Simulation summary

DFT-r2SCAN predicts that YRh4Ga2Al (R-3m) has an electric field gradient V$_{zz}$ at Y of -3.31 ×10²¹ V/m², a (V$_{xx}$ − V$_{yy}$)/V$_{zz}$ at the Y site of 0.00, an electric field gradient V$_{zz}$ at Ga of 3.21 ×10²¹ V/m², a (V$_{xx}$ − V$_{yy}$)/V$_{zz}$ at the Ga site of 0.00, a Ga quadrupolar coupling magnitude of 13.3 MHz and a highest nuclear quadrupole resonance frequency of gallium of 6.64 MHz.
DFT-r2SCAN gives Gd$_{2}$YNiPt$_{2}$Sn$_{3}$ (Amm2) an electric field gradient V$_{zz}$ at Ni of 2.72 ×10²¹ V/m², a (V$_{xx}$ − V$_{yy}$)/V$_{zz}$ at the Ni site of 0.01, a Ni quadrupolar coupling magnitude of 10.7 MHz and a highest nuclear quadrupole resonance frequency of nickel of 5.33 MHz.
DFT-r2SCAN gives BaNi2Zn9 (I41/amd) an electric field gradient V$_{zz}$ at Ba of 0.80 ×10²¹ V/m², a (V$_{xx}$ − V$_{yy}$)/V$_{zz}$ at the Ba site of 0.00, a Ba quadrupolar coupling magnitude of 4.55 MHz, a highest nuclear quadrupole resonance frequency of barium of 2.27 MHz, an electric field gradient V$_{zz}$ at Ni of 2.66 ×10²¹ V/m² and a (V$_{xx}$ − V$_{yy}$)/V$_{zz}$ at the Ni site of 0.23.
DFT-r2SCAN gives ZnGaF6 (R-3) an electric field gradient V$_{zz}$ at Zn of -9.59 ×10²¹ V/m², a (V$_{xx}$ − V$_{yy}$)/V$_{zz}$ at the Zn site of 0.05, a Zn quadrupolar coupling magnitude of 28.3 MHz, a highest nuclear quadrupole resonance frequency of zinc of 8.49 MHz, an electric field gradient V$_{zz}$ at Ga of -6.12 ×10²¹ V/m² and a (V$_{xx}$ − V$_{yy}$)/V$_{zz}$ at the Ga site of 0.08.
DFT-r2SCAN gives Y4PdTe (Pnma) an electric field gradient V$_{zz}$ at Pd of 8.86 ×10²¹ V/m², a (V$_{xx}$ − V$_{yy}$)/V$_{zz}$ at the Pd site of 0.97, a Pd quadrupolar coupling magnitude of 141 MHz, a highest nuclear quadrupole resonance frequency of palladium of 37.6 MHz, an electric field gradient V$_{zz}$ at Te of -9.86 ×10²¹ V/m² and a (V$_{xx}$ − V$_{yy}$)/V$_{zz}$ at the Te site of 0.64.
r²SCAN+rVV10 predicts that Ca$_{3}$TeSe$_{2}$ (Immm) has an electric field gradient V$_{zz}$ at Te of 3.40 ×10²¹ V/m², a (V$_{xx}$ − V$_{yy}$)/V$_{zz}$ at the Te site of 0.02, an electric field gradient V$_{zz}$ at Se of -1.13 ×10²¹ V/m² and a (V$_{xx}$ − V$_{yy}$)/V$_{zz}$ at the Se site of 0.81.
DFT-r2SCAN gives Ca3Al2As4 (C2/c) an electric field gradient V$_{zz}$ at Al of 0.61 ×10²¹ V/m², a (V$_{xx}$ − V$_{yy}$)/V$_{zz}$ at the Al site of 0.42, an Al quadrupolar coupling magnitude of 2.15 MHz and a highest nuclear quadrupole resonance frequency of aluminum of 0.626 MHz.
DFT-r2SCAN gives Ir2(SO4)3 (R-3) an electric field gradient V$_{zz}$ at S of 1.58 ×10²¹ V/m², a (V$_{xx}$ − V$_{yy}$)/V$_{zz}$ at the S site of 0.18, a S quadrupolar coupling magnitude of 2.66 MHz and a highest nuclear quadrupole resonance frequency of sulfur of 1.33 MHz.